Calculated properties

| Crystal | System | Theory | Result |
|---|---|---|---|
| Sn on Ti sites of the (011) twin boundary in the C54 polymorph of TiSi2 | 0.88 solute atoms per nm², with a the shortest axis and c the longest | DFT (r2SCAN) | shortest Sn-Si distance 2.79 Å; shortest Sn-Ti distance 2.94 Å; Bader charge of the Sn solute 0.28 e; expansion normal to the boundary, relative to the clean one 0.04 Å |
| C11b MoSi2 bicrystal with Sn-for-Mo substitution at its (112)[1-10] symmetric tilt boundary | 2.44 solute atoms per nm² | DFT (r2SCAN) | shortest Sn-Si distance 2.73 Å; Bader charge of the Sn solute 0.46 e; expansion normal to the boundary, relative to the clean one 0.30 Å |